Computed values

| Compound | Symmetry | Case | Functional | Static relative permittivity | measured |
|---|---|---|---|---|---|
| theta-Al₂O₃ | - | +2% biaxial strain in the (001) plane | r2SCAN | 8.7 | unstrained Al2O3 (R-3c): static permittivity 10 (substrate, at 10 GHz) |
| Ca₂AuO₂I | R-3m | - | PBEsol | 9.9 | - |